Calculated properties

Crystal  Symmetry  Method  Shear modulus [GPa]  E-modulus [GPa]
MgRh2Ge  Fm-3m, cubic  DFT-r2SCAN  79  208